DFT results

Compound & System & Method & Remark & Result \\
\hline
GeSe2 in the amorphous state & one CO2 molecule, at the migration bottleneck of one glass model, centred 2.13 Å from the nearest atom before gas insertion, tightest contact 2.97 Å from guest O to host Se & PBE0-D3(BJ) on r2SCAN+rVV10 geometries & not checked against measurements; a learned potential made the glass & gas permeation barrier, taken as the maximum insertion energy along the easiest path through the glass with respect to the free gas 0.24 eV; diffusion barrier (highest point on the lowest-barrier path through the glass, relative to the lowest-energy site) 0.69 eV \\
TiSi2O6 in the amorphous state & one N2 molecule & rev-vdW-DF2 on r2SCAN+rVV10 geometries & not checked against measurements; a learned potential made the glass & median activation energy of permeability for 5 model cells (peak of the lowest-barrier path across the glass, gas-phase reference) 1.19 eV; median diffusion barrier over 5 cells (highest point on the lowest-barrier path through the glass, relative to the lowest-energy site) 1.46 eV \\
bond-switch-generated a-SiO2 of normal density & one Cl2 molecule, at one cell's bottleneck, in a ring of 8 Si and 8 O atoms, centred 2.34 Å from the nearest atom of the undisturbed glass, closest contact Cl to O 2.75 Å & r2SCAN+rVV10 & not checked against measurements; the glass is a bond-switching model & gas permeation barrier, taken as the maximum insertion energy along the easiest path through the glass with respect to the free gas 0.60 eV; diffusion barrier (highest point on the lowest-barrier path through the glass, relative to the lowest-energy site) 1.09 eV; ΔZPE (permeation barrier) 0.04 eV \\